We ran PET-OMAD-S (machine-learned potential) on CHf₂N₂Zr (#44) and found that its bulk modulus B0 is 242 GPa.

We ran DFT (LDA) on Al2SeTe2 (R-3m) and found that its atomic volume is 24.6 A^3/atom.